formula & symmetry & theory & bulk modulus K [GPa] \\
\hline
Co$_2$NZr$_4$ & Fd-3m & DFT-r2SCAN & 153 \\
BiPdSe & P2$_1$3 & r2SCAN+rVV10 & 92 \\
ZrAuZn4 & P6/mmm & DFT-r2SCAN & 117 \\
Hf4AuC2N & R-3m & DFT-r2SCAN & 209 \\
AsSiTe$_2$Ti$_2$ & P-4m2 & DFT-r2SCAN & 40 \\
Cu2MoSe4 & I-42m & r2SCAN+D4 & 28 \\
Al$_3$NiTi$_2$ & P6$_3$/mmc & DFT-r2SCAN & 133 \\
Dy$_2$N$_3$Zr$_2$ & C2/m & DFT-r2SCAN & 162 \\
InO$_2$Pb & R-3m & DFT (LDA) & 122 \\
AlDyFe$_2$ & P-3m1 & DFT-r2SCAN & 100 \\
Ca$_3$LiO$_6$Sb & R-3c & DFT-r2SCAN & 99 \\
Mn$_4$S$_8$Zn & R-3m & DFT-r2SCAN & 52 \\